Computed values

An O atom (bonded to 2 Ga and 1 Zn; 3.44 Å from the defect) at an O vacancy (charge +2; the missing O was bonded to 2 In, 1 Ga and 1 Zn; nearest metals In at 2.3 Å, Zn at 2.5 Å, In at 3.0 Å, Ga at 3.3 Å and Ga at 3.4 Å) in amorphous InGaZnO4 quenched at 270 K/ps was studied in HSE06 on r²SCAN geometries (remark: such values missed their lab check; a learned potential made the glass; includes a lasting rearrangement of the glass), where its ¹⁷O NMR quadrupolar coupling parameter C_Q equals 4.11 MHz.